Calculated properties

Q: What does B3LYP give for SrAg2Se2 (space group P-3m1)?
A: The computed E_g (direct) is 1.835 eV.

Q: What does DFT-PBEsol give for NiLuZn (space group P-62m)?
A: The mass density is 10.14 g/cm^3, the average distance from each atom to its closest neighbor is 2.592 Å, the lattice constant a is 6.733 Å, the lattice constant c is 3.741 Å and the mean bond length between the Ni site and its 12 nearest neighbours is 2.829 Å.